Computed values

Task: estimate the phonons alone in PBEsol, at 300 K result for Ca2AlSi3 (space group Imm2).
Answer: electron MFP at 300 K 5.4 nm

Q: What does phonons alone in PBEsol, at 300 K give for In2SbSe (space group P4/mmm)?
A: The electron MFP at 300 K is 8.0 nm.

Q: What does phonons alone in PBEsol, at 300 K give for α-ThSi2-type LaSi2?
A: The electron MFP at 300 K is 6.5 nm.

Task: estimate the phonons alone in r2SCAN, at 300 K result for Ru6Al5As (space group Immm).
Answer: electron MFP at 300 K 10.0 nm and electron-phonon resistivity ρ_e-ph at T = 300 K 10.34 μΩ cm

Task: estimate the phonons alone in PBEsol, at 300 K result for ZrNbC2 (space group R-3m).
Answer: electron MFP at 300 K 6.1 nm

Q: What does the Boltzmann equation for a metal (on r2SCAN's electron-phonon coupling, with PBEsol's spin-orbit correction) give for Ag3Au4 (space group Immm)?
A: The electron MFP at 300 K is 29.6 nm, the electron-phonon resistivity ρ_e-ph at T = 300 K is 3.67 μΩ cm, the 300 K resistivity of 8-nm-wide square nanowires from r2SCAN, corrected for spin-orbit interaction where applicable is 12.4 μΩ cm, the electron transport relaxation time τ_tr at 300 K (Drude model, r2SCAN, incl. any SOC correction) is 22.0 fs, the maximum-to-minimum directional resistivity ratio from r2SCAN with any spin-orbit coupling correction is 1.28 and the lowest principal value of ρ_e-ph at 300 K from r2SCAN with any correction for spin-orbit interaction is 3.33 μΩ cm.

Task: estimate the phonons alone in PBEsol, at 300 K result for LaCdGa (space group C2/m).
Answer: electron MFP at 300 K 5.0 nm

Q: What does phonons alone in PBEsol, at 300 K give for WRu3 (space group P63/mmc)?
A: The electron MFP at 300 K is 3.9 nm.

Q: What does the Boltzmann equation for a metal (on r2SCAN's electron-phonon coupling, with PBEsol's spin-orbit correction) give for HfSb (space group P213)?
A: The electron MFP at 300 K is 8.7 nm, the electron-phonon resistivity ρ_e-ph at T = 300 K is 23.18 μΩ cm, the 300 K resistivity of 8-nm-wide square nanowires from r2SCAN, corrected for spin-orbit interaction where applicable is 43.2 μΩ cm, the electron transport relaxation time τ_tr at 300 K (Drude model, r2SCAN, incl. any SOC correction) is 13.7 fs, the maximum-to-minimum directional resistivity ratio from r2SCAN with any spin-orbit coupling correction is 1.00 and the lowest principal value of ρ_e-ph at 300 K from r2SCAN with any correction for spin-orbit interaction is 23.18 μΩ cm.

Q: What does phonons alone in PBEsol, at 300 K give for TaMoN (space group P4/nmm)?
A: The electron MFP at 300 K is 16.2 nm.

Task: estimate the phonons alone in PBEsol, at 300 K result for V6Mo (space group R-3).
Answer: electron MFP at 300 K 2.5 nm

Task: estimate the phonons alone in PBEsol, at 300 K result for Cu3BS4 (space group I-42m).
Answer: electron MFP at 300 K 7.7 nm

Task: estimate the phonons alone in PBEsol, at 300 K result for Ti4N5 (space group I4/m).
Answer: electron MFP at 300 K 4.9 nm

Task: estimate the phonons alone in PBEsol, at 300 K result for β′-Ni2TiAl.
Answer: electron MFP at 300 K 2.5 nm

Q: What does phonons alone in PBEsol, at 300 K give for Ti2SnSi3 (space group Pmmn)?
A: The electron MFP at 300 K is 10.3 nm.

Task: estimate the phonons alone in PBEsol, at 300 K result for Sc4TaN5 (space group I4/m).
Answer: electron MFP at 300 K 8.7 nm

Task: estimate the phonons alone in r2SCAN, at 300 K result for LaCuGaGe (space group Cmcm).
Answer: electron MFP at 300 K 6.5 nm and electron-phonon resistivity ρ_e-ph at T = 300 K 29.40 μΩ cm